| formula | space group | functional | remark | result |
|---|---|---|---|---|
| UAlRbS$_{4}$ | P$\bar{1}$ | r²SCAN+rVV10 | - | magnetic moment per atom 0.29 μB/atom |
| Li2CrTc3O8 | R3m | r²SCAN+U | - | calculated direct gap E$_{g}$^dir 0.40 eV |
| double perovskite RuHoBa$_{2}$O$_{6}$ | - | r²SCAN shifted to the HSE06 gap | 4f levels left out | static refractive index n(0) 2.26; high-frequency dielectric constant ε$_{∞}$ 5.12; RI at 589 nm 2.41; photon energy at which the direct absorption coefficient reaches 1 μm⁻¹ 2.91 eV; calculated onset energy in excess of the band gap E$_{g}$ 0.72 eV; photon energy at which the direct absorption coefficient reaches 10 μm⁻¹ 3.00 eV |
| C16H16N2OS | P-1 | r²SCAN+SOC | - | valence-band spin splitting Δ$_{v}$ 0.00 meV; spin-splitting parameter α of the valence band 0.00 eV Å; CB spin splitting 0.00 meV; CB spin-splitting coefficient α 0.00 eV Å |